Calculations on an α-W(111)/Pd3P2S8(0001) stack with r2SCAN+rVV10 yield a smallest cross-interface atomic separation of 2.34 Å and an interface dipole (ID) of -1.40 eV.
With r2SCAN+rVV10, we obtain for Cmc21 WP2(010) on I-42m Ag2ZnSnS4(103) a smallest cross-interface atomic separation of 2.06 Å and an interface dipole (ID) of -0.08 eV.
With r2SCAN+rVV10, we obtain for a Zr3Al3C5(0001)/AgAlS2(101) stack a smallest cross-interface atomic separation of 2.29 Å and an interface dipole (ID) of -1.15 eV.
With r2SCAN+rVV10, we obtain for a CrB(021)/CaCO3(10-14) stack a smallest cross-interface atomic separation of 1.50 Å and an interface dipole (ID) of 1.44 eV.
With r2SCAN+rVV10, we obtain for a Sc2C(0001)/YPO4(100) stack a smallest cross-interface atomic separation of 2.13 Å and an interface dipole (ID) of 0.26 eV.
Calculations on Fm-3m Ir(110) on Im-3 CoSb3(110) with r2SCAN+rVV10 yield a smallest cross-interface atomic separation of 2.48 Å and an interface dipole (ID) of 0.95 eV.
With r2SCAN+rVV10, we obtain for a Pd7Se2(001)/Ge(110) stack a smallest cross-interface atomic separation of 2.38 Å and an interface dipole (ID) of 0.15 eV.
Calculations on a Ti2O(10-10)/SrSi6N8(100) stack with r2SCAN+rVV10 yield a smallest cross-interface atomic separation of 2.07 Å and an interface dipole (ID) of -0.26 eV.
With r2SCAN+rVV10, we obtain for a LiZn(100)/LiNbO2(0001) stack a smallest cross-interface atomic separation of 1.97 Å and an interface dipole (ID) of 2.89 eV.
Calculations on a Ho(0001)/RbNdO2(0001) stack with r2SCAN+rVV10 yield a smallest cross-interface atomic separation of 4.54 Å and an interface dipole (ID) of 1.54 eV.
With r2SCAN+rVV10, we obtain for a HfRu(111)/TiS2(0001) stack a smallest cross-interface atomic separation of 2.29 Å and an interface dipole (ID) of -1.76 eV.
With r2SCAN+rVV10, we obtain for a ZrSi2(001)/BiCuS2(100) stack a smallest cross-interface atomic separation of 2.25 Å and an interface dipole (ID) of 0.30 eV.